{"compound": "CrUSe4", "space_group": "P2/m", "method": "r2SCAN+rVV10", "in-plane m_e* [m₀]": 3.6, "electron DOS effective mass [m₀]": 6.4, "N_c at 300 K [cm⁻³]": 4.1e+20, "separation between the lowest conduction band and the next one of the same spin [eV]": 0.00, "hole eff. mass [m₀]": 1.7, "in-plane hole effective mass [m₀]": 1.5}
{"compound": "La₄NiFe₃O₁₂", "space_group": "P1̄, No. 2", "method": "r2SCAN+U", "elastic tensor component C11 [GPa]": 294, "elastic tensor component C12 [GPa]": 122, "elastic tensor component C13 [GPa]": 136, "elastic tensor component C22 [GPa]": 239, "elastic tensor component C23 [GPa]": 110, "elastic tensor component C33 [GPa]": 249}
{"compound": "ZrAuAl", "space_group": "Pnma, No. 62", "method": "DFT-r2SCAN", "avg. Bader charge (Zr) [e]": 1.57, "avg. Bader charge (Au) [e]": -3.03, "avg. Bader charge (Al) [e]": 1.46}
{"compound": "Mg₅GaSn₄", "space_group": "P4/mmm, No. 123", "method": "DFT-r2SCAN", "mean Bader atomic volume of magnesium [Å^3]": 7.7, "mean Bader atomic volume of gallium [Å^3]": 33.6, "mean Bader atomic volume of tin [Å^3]": 38.2}
{"compound": "In₂ZrF₆", "space_group": "C2/m, No. 12", "method": "r2SCAN+rVV10", "in-plane m_e* [m₀]": 1.6, "electron DOS effective mass [m₀]": 3.9, "N_c at 300 K [cm⁻³]": 1.9e+20, "energy offset of the second conduction band from the first [eV]": 0.52, "hole eff. mass [m₀]": 1.1, "in-plane hole effective mass [m₀]": 1.3}
{"compound": "PaUSbN2", "space_group": "I4mm", "method": "DFT-HSE06", "calculated VBM–CBM gap [eV]": 0.2}
{"compound": "YPt4Zn2Al", "space_group": "R-3m", "method": "DFT-r2SCAN", "compression modulus [GPa]": 137}
{"compound": "Ba₇Ca₂Mn₃Cr₂O₂₀", "space_group": "C2/m, No. 12", "method": "r2SCAN+U", "compression modulus [GPa]": 95}
{"compound": "C₉H₁₆O₃", "space_group": "P2₁, No. 4", "method": "r2SCAN with spin–orbit coupling", "r2SCAN+SOC band gap [eV]": 5.16}
{"compound": "Cs₃CmSb₂O₆", "space_group": "P3̄m1, No. 164", "method": "DFT-r2SCAN", "conduction-band effective mass [m₀]": 1.70}
{"compound": "CaLaRh₂As₂", "space_group": "Imm2, No. 44", "method": "DFT-r2SCAN", "La NQCC (absolute value) [MHz]": 12.5, "maximum lanthanum nuclear quadrupole resonance (NQR) frequency [MHz]": 2.68}
{"compound": "BaPb(BO₃)₂", "space_group": "R3̄, No. 148", "method": "r2SCAN shifted to the HSE06 gap", "n_∞": 1.84, "high-frequency dielectric constant": 3.39, "refractive index at 589 nm": 1.89, "Δn(λ → ∞)": 0.110, "birefringence value (Δn) at λ = 589 nm": 0.130, "Abbe number (ν_d)": 24}
{"compound": "Rb₂CoCrSe₄", "space_group": "Fddd, No. 70", "method": "r2SCAN+rVV10", "splitting between the top valence band and the next same-spin band [eV]": 0.26}
{"compound": "Cs₂PuO₄", "space_group": "I4/mmm, No. 139", "method": "r2SCAN+U", "calculated E_g^dir [eV]": 1.43, "bandgap calculated with spin–orbit coupling (SOC) [eV]": 1.14}
{"compound": "Sc₅Al₃", "space_group": "C2/m, No. 12", "method": "DFT-r2SCAN", "volume magnetization μ_0M [T]": 0.019, "spin polarisation P(E_F) [%]": 3}
{"compound": "Ni₂InSe₂S", "space_group": "Cc, No. 9", "method": "DFT-r2SCAN", "Ni 3d partial density of states at the Fermi level per eV per Ni atom": 0.30, "In 5s partial density of states at the Fermi level per eV per In atom": 0.011, "In 5p partial density of states at the Fermi level per eV per In atom": 0.022, "Se 4p partial density of states at the Fermi level per eV per Se atom": 0.056, "S 3p partial density of states at the Fermi level per eV per S atom": 0.039}
{"compound": "Mg₂HfPd₉", "space_group": "P4/mmm, No. 123", "method": "DFT-r2SCAN", "Hf 5d partial density of states at the Fermi level per eV per Hf atom": 0.53, "Pd 4d partial density of states at the Fermi level per eV per Pd atom": 0.82}
{"compound": "YbAgSn", "space_group": "P6̄m2, No. 187", "method": "DFT-r2SCAN", "ρ × λ (worst axis) [×10⁻¹⁶ Ω m²]": 46.9}
{"compound": "IrSb₃S₆", "space_group": "P2₁/m, No. 11", "method": "r2SCAN+rVV10", "energy above the convex hull [meV atom⁻¹]": 60, "E_coh [eV/atom]": 3.78, "density [g/cm³]": 5.51, "E_form (SOC) [eV/atom]": -0.327}
{"compound": "RhInGa₃", "space_group": "P1, No. 1", "method": "DFT-r2SCAN", "density of states at the Fermi energy [per eV per atom]": 0.30}
{"compound": "La₂CoSe", "space_group": "Cmcm, No. 63", "method": "r2SCAN+rVV10", "La 5d partial density of states at the Fermi level per eV per La atom": 0.46, "La 4f partial density of states at the Fermi level per eV per La atom": 0.076, "Co 3d partial density of states at the Fermi level per eV per Co atom": 0.29, "Se 4p partial density of states at the Fermi level per eV per Se atom": 0.042}
{"compound": "EuAg₅", "space_group": "P6/mmm, No. 191", "method": "DFT-r2SCAN", "ε_2^inter(3 eV)": 2.4, "ε_2^inter(5 eV)": 4.3}
{"compound": "C14 HfFe2", "space_group": "P63/mmc", "method": "DFT-r2SCAN", "smallest iron–iron separation d_min [angstrom]": 2.48, "Hf–Fe nearest-neighbor distance [angstrom]": 2.90}
{"compound": "NiAlON", "space_group": "P4/nmm", "method": "DFT-r2SCAN", "density of states at the Fermi energy [per eV per atom]": 0.15}